Simulation summary

[DFT-PBEsol] scheelite-type CaWO4, manganese at the tungsten position, doped with 12.5% manganese: computed HOMO-LUMO energy gap ΔEHL = 0.081 eV
[MS-PBEl] monoclinic Ge2Si [No. 8], neutral germanium-site vacancy (site 4 of 8), 72 atoms per supercell: computed HOMO-LUMO energy gap ΔEHL = 0.000 eV
[hybrid DFT (HSE06)] triclinic Ta3Nb3AsP5 [No. 1], tungsten at the tantalum position (next to 4 As and 2 P), substitution level 1/12: computed HOMO-LUMO energy gap ΔEHL = 0.000 eV
[DFT (r2SCAN)] Rh2BiTe3 [P-3], Se substituting for Te, 1 in 18: computed HOMO-LUMO energy gap ΔEHL = 0.000 eV